orthorhombic In$_{2}$PtGd (Cmcm) by r2SCAN => magnetization M 1.82 μB per atom
Na2Cu5S5 (R3m) by r2SCAN => E$_{form}$ -0.55 eV per atom